According to DFT-PBEsol, WNbZrSnS8 (space group P-1) has a K_0 of 36 GPa.
At the DFT-PBEsol level, Cs2CaI4 (space group I4/mmm) (+0.8% biaxial strain in the (001) plane) (remark: without LO-TO splitting) shows a maximum zone-center phonon frequency (no LO-TO splitting) of 183 cm⁻¹.
At the PET-OMat-S (machine-learned potential) level, V5Al (space group Cmmm) (pressure: 20 GPa) shows a volume of 12.4 Å³ per atom.
According to DFT-r2SCAN, CaZn3SeTe3 (space group R3m) (biaxially strained by -0.8% in the (0001) plane) has a unit-cell parameter a of 4.348 Å, a lattice constant c of 43.93 Å, a density ρ of 4.835 g/cm³, an avg. NN distance r_NN of 2.617 Å, a shortest bond length from Zn to its first coordination sphere of 2.463 Å and a longest Zn–neighbour distance in the first coordination sphere of 2.669 Å.